DFT results

Ca2IrO4 (Cmmm), neutral O vacancy (5-fold site), 28-atom cell, from the pure elements; MS-B86bl (remark: doubtful: it includes the strain energy of another functional's geometry); defect formation energy 4.3 eV
Ti<sub>3</sub>FeAl<sub>3</sub>Si<sub>2</sub> (P31m), neutral missing Si atom (VSi), vs. pure elements, 27 atoms/cell; MACE-MPA-0 (machine-learned potential); defect formation energy 2.2 eV
BaVAsO<sub>6</sub> (P312), neutral missing O atom (Va<sub>O</sub>), vs. pure elements, 27 atoms/cell; GGA-PBEsol; defect formation energy 2.5 eV
Hf<sub>3</sub>VS<sub>8</sub> (P2/m), neutral missing S atom (Va<sub>S</sub>) (site 2 of 4), vs. pure elements, 24 atoms/cell; SevenNet-l3i5 (machine-learned potential) (remark: doubtful: it includes the strain energy of another functional's geometry); defect formation energy 3.2 eV
MgScAu4Al2 (R-3m), neutral Au vacancy (next to 4 Al, 6 Au, 1 Mg and 3 Sc), 32-atom cell, from the pure elements; GGA-PBEsol; defect formation energy 1.0 eV
Hf<sub>2</sub>Ni<sub>2</sub>Si<sub>3</sub> (P2<sub>1</sub>/m), neutral missing Si atom (VSi) (6-fold site), vs. pure elements, 28 atoms/cell; HSE (remark: doubtful: it includes the strain energy of another functional's geometry); defect formation energy 3.4 eV
MnCl<sub>4</sub> (C2/c), neutral Cl self-interstitial (Cl<sub>i</sub>), supercell size: 30 atoms, chemical potential limit: Mn-rich; vdW-DF-C09 (remark: doubtful: it includes the strain energy of another functional's geometry); defect formation energy 2.0 eV
CaLa<sub>5</sub>Au<sub>6</sub> (C2/m), neutral Ca self-interstitial (Ca<sub>i</sub>), vs. pure elements, 24 atoms/cell; r²SCAN; defect formation energy 1.9 eV